Calculations on GdHg8P15 [P3m1] with r2SCAN+rVV10 (remark: the magnetic order is undecided) yield a highest magnetic moment on any atom of 6.98 μ_B, a μ<sub>0M</sub> of 0.15 T, an abs((N_↑ − N_↓)/(N_↑ + N_↓)) at E<sub>F</sub> of 27 % and an energy advantage of parallel spin alignment over the best alternative arrangement of 0.0 meV per magnetic atom.

Calculations on Ti<sub>2</sub>Si<sub>2</sub>O<sub>7</sub> [C2/m] with r2SCAN+U yield a highest magnetic moment on any atom of 0.73 μ_B, a μ<sub>0M</sub> of 0.00 T and an energy advantage of parallel spin alignment over the best alternative arrangement of -10 meV per magnetic atom.

In the lab, MgFe2O4 (spinel, Fd-3m) shows an ordered moment of 2.48 μB (for Fe, Fe3+ on octahedral B site, 14 mol% Mg on A sites, neutron diffraction) and a saturation magnetisation of 0.14 T. Calculations on inverse spinel magnesium ferrite [P4<sub>1</sub>22] with r2SCAN yield a highest magnetic moment on any atom of 3.79 μ_B, a μ<sub>0M</sub> of 0.00 T and an energy advantage of parallel spin alignment over the best alternative arrangement of -327 meV per magnetic atom.

Calculations on Pt<sub>3</sub>Fe<sub>5</sub> [Cmmm] with r2SCAN yield a highest magnetic moment on any atom of 3.22 μ_B, a μ<sub>0M</sub> of 1.77 T, an abs((N_↑ − N_↓)/(N_↑ + N_↓)) at E<sub>F</sub> of 54 % and an energy advantage of parallel spin alignment over the best alternative arrangement of 91 meV per magnetic atom.

With r2SCAN, we obtain for MgV6Cu7 [C2/m] a highest magnetic moment on any atom of 1.51 μ_B, a μ<sub>0M</sub> of 0.00 T, an abs((N_↑ − N_↓)/(N_↑ + N_↓)) at E<sub>F</sub> of 0.00 % and an energy advantage of parallel spin alignment over the best alternative arrangement of -60 meV per magnetic atom.

With r2SCAN+rVV10, we obtain for ScGe<sub>2</sub>VSe<sub>6</sub> [Fdd2] a highest magnetic moment on any atom of 1.69 μ_B, a μ<sub>0M</sub> of 0.00 T, an abs((N_↑ − N_↓)/(N_↑ + N_↓)) at E<sub>F</sub> of 0.00 % and an energy advantage of parallel spin alignment over the best alternative arrangement of -36 meV per magnetic atom.

With r2SCAN+rVV10, we obtain for CoAc<sub>2</sub>Si [P-6m2] (remark: the magnetic order is undecided) a highest magnetic moment on any atom of 1.04 μ_B, a μ<sub>0M</sub> of 0.00 T, an abs((N_↑ − N_↓)/(N_↑ + N_↓)) at E<sub>F</sub> of 0.00 % and an energy advantage of parallel spin alignment over the best alternative arrangement of -3 meV per magnetic atom.

With r2SCAN+rVV10, we obtain for MnZn<sub>2</sub>CaN<sub>16</sub>H<sub>32</sub>Cl<sub>8</sub> [P2/m] (remark: the magnetic order is undecided) a highest magnetic moment on any atom of 4.28 μ_B, a μ<sub>0M</sub> of 0.10 T and an energy advantage of parallel spin alignment over the best alternative arrangement of -1 meV per magnetic atom.

With r2SCAN, we obtain for CoHfSi [Pnma] a highest magnetic moment on any atom of 0.80 μ_B, a μ<sub>0M</sub> of 0.22 T, an abs((N_↑ − N_↓)/(N_↑ + N_↓)) at E<sub>F</sub> of 16 % and an energy advantage of parallel spin alignment over the best alternative arrangement of 17 meV per magnetic atom.

Calculations on Co<sub>2</sub>Ni<sub>7</sub>O<sub>9</sub> [Fm-3m] with r2SCAN yield a highest magnetic moment on any atom of 2.49 μ_B, a μ<sub>0M</sub> of 0.00 T and an energy advantage of parallel spin alignment over the best alternative arrangement of -158 meV per magnetic atom.

With r2SCAN, we obtain for Al<sub>2</sub>Ag<sub>6</sub>Fe [I4/mmm] a highest magnetic moment on any atom of 1.37 μ_B, a μ<sub>0M</sub> of 0.00 T, an abs((N_↑ − N_↓)/(N_↑ + N_↓)) at E<sub>F</sub> of 0.00 % and an energy advantage of parallel spin alignment over the best alternative arrangement of -215.8 meV per magnetic atom.

With r2SCAN, we obtain for MnPdHg [I4mm] a highest magnetic moment on any atom of 4.11 μ_B, a μ<sub>0M</sub> of 0.98 T, an abs((N_↑ − N_↓)/(N_↑ + N_↓)) at E<sub>F</sub> of 2 % and an energy advantage of parallel spin alignment over the best alternative arrangement of 16 meV per magnetic atom.

Calculations on W<sub>2</sub>MnNaO<sub>8</sub> [P-1] with r2SCAN yield a highest magnetic moment on any atom of 3.23 μ_B, a μ<sub>0M</sub> of 0.00 T and an energy advantage of parallel spin alignment over the best alternative arrangement of -4 meV per magnetic atom.

With r2SCAN, we obtain for copper metaphosphate [C2/c] a highest magnetic moment on any atom of 0.72 μ_B, a μ<sub>0M</sub> of 0.00 T and an energy advantage of parallel spin alignment over the best alternative arrangement of -4 meV per magnetic atom.

With r2SCAN+U, we obtain for FeBaO<sub>2</sub> [P4<sub>2</sub>/mmc] a highest magnetic moment on any atom of 3.36 μ_B, a μ<sub>0M</sub> of 0.00 T and an energy advantage of parallel spin alignment over the best alternative arrangement of -121.1 meV per magnetic atom.

With r2SCAN, we obtain for SnPd<sub>5</sub>Mn<sub>2</sub> [Pbam] a highest magnetic moment on any atom of 4.24 μ_B, a μ<sub>0M</sub> of 0.00 T, an abs((N_↑ − N_↓)/(N_↑ + N_↓)) at E<sub>F</sub> of 0.00 % and an energy advantage of parallel spin alignment over the best alternative arrangement of -5 meV per magnetic atom.

With r2SCAN, we obtain for BeGdBO<sub>4</sub> [P1] (remark: the magnetic order is undecided) a highest magnetic moment on any atom of 6.87 μ_B, a μ<sub>0M</sub> of 0.00 T and an energy advantage of parallel spin alignment over the best alternative arrangement of -1 meV per magnetic atom.

With PBE0, we obtain for V<sub>2</sub>Ni<sub>6</sub>O<sub>9</sub> [P-31m] (remark: the magnetic order is undecided) a highest magnetic moment on any atom of 1.68 μ_B, a μ<sub>0M</sub> of 0.29 T and an energy advantage of parallel spin alignment over the best alternative arrangement of -37 meV per magnetic atom.

With r2SCAN+U, we obtain for V<sub>5</sub>CoY<sub>6</sub>O<sub>24</sub> [F222] a highest magnetic moment on any atom of 2.37 μ_B, a μ<sub>0M</sub> of 0.10 T and an energy advantage of parallel spin alignment over the best alternative arrangement of 115.9 meV per magnetic atom.

With r2SCAN, we obtain for Pt<sub>7</sub>Sc<sub>16</sub>Ge<sub>8</sub> [Pm] a highest magnetic moment on any atom of 0.10 μ_B, a μ<sub>0M</sub> of 0.02 T and an abs((N_↑ − N_↓)/(N_↑ + N_↓)) at E<sub>F</sub> of 6 %.

Calculations on La17CmO24Cl6 [P2/m] with r2SCAN (remark: the magnetic order is undecided) yield a highest magnetic moment on any atom of 6.54 μ_B, a μ<sub>0M</sub> of 0.09 T and an energy advantage of parallel spin alignment over the best alternative arrangement of 0.0 meV per magnetic atom.

With r2SCAN+rVV10, we obtain for VBa<sub>3</sub>Se<sub>5</sub> [I4/mcm] (remark: the magnetic order is undecided) a highest magnetic moment on any atom of 0.97 μ_B and a μ<sub>0M</sub> of 0.04 T.

Calculations on barium nickelate [R-3m] with r2SCAN+U (remark: the magnetic order is undecided) yield a highest magnetic moment on any atom of 1.42 μ_B, a μ<sub>0M</sub> of 0.00 T, an abs((N_↑ − N_↓)/(N_↑ + N_↓)) at E<sub>F</sub> of 100 % and an energy advantage of parallel spin alignment over the best alternative arrangement of 0.0 meV per magnetic atom.

With r2SCAN, we obtain for GdCa<sub>4</sub>O<sub>4</sub>N [I4/m] (remark: the magnetic order is undecided) a highest magnetic moment on any atom of 6.88 μ_B, a μ<sub>0M</sub> of 0.57 T and an energy advantage of parallel spin alignment over the best alternative arrangement of 0.0 meV per magnetic atom.